r2SCAN gives tetragonal BaZn2GeAl (No. 107) a formation enthalpy of -0.37 eV per atom.